EuHgBi2 (I4/mmm) was studied in r2SCAN+rVV10, where its crystal density equals 11.23 g/cm³, its signed distance to the hull of all other phases (positive above) equals 5 meV/atom, its E_coh per atom equals 2.62 eV/atom and its D(E_F) equals 0.37 per eV per atom.